{"compound": "C8H3NOS2", "space_group": "P21/c", "method": "r2SCAN+rVV10", "convex hull distance ΔE_hull [meV per atom]": 289, "cohesion energy [eV/atom]": 5.48, "crystal density [g/cc]": 1.70}
{"compound": "tetragonal Bi4 I2 Ru1", "space_group": "I4/m", "method": "r2SCAN shifted to the HSE06 gap + SOC", "calculated absorption threshold measured from the band-gap energy [eV]": 0.08, "threshold energy for direct absorption of 10 per micrometer [eV]": 1.42, "coefficient of direct absorption for 589 nm light [per μm]": 26, "theoretical maximum power conversion efficiency of a 0.5 μm thick solar cell from direct absorption [%]": 29.5}
{"compound": "tetragonal Al1 Pd6 Ti1", "space_group": "P4/mmm", "method": "r²SCAN", "Drude plasma energy ħΩ_p [eV]": 3.26, "rms band velocity at the Fermi level [×10⁵ m/s]": 3.73, "λ × ρ0 [×10⁻¹⁶ Ω m²]": 20.4, "lowest Drude plasma frequency [eV]": 2.76, "maximum Drude plasma frequency [eV]": 3.48, "electrical resistivity times electron mean free path (ρ·λ) for transport along the best axis [×10⁻¹⁶ Ω m²]": 19.0}
{"compound": "tetragonal Al2 Mn1 Nb1", "space_group": "P4/mmm", "method": "r²SCAN", "Nb 4d orbital occupancy per atom": 4.4, "DOS-weighted average of E − EF over occupied Nb 4d states [eV]": -2.20, "Mn 3d orbital occupancy per atom": 5.8, "DOS-weighted average of E − EF over occupied Mn 3d states [eV]": -2.29, "Al 3p orbital occupancy per atom": 2.3, "DOS-weighted average of E − EF over occupied Al 3p states [eV]": -3.47}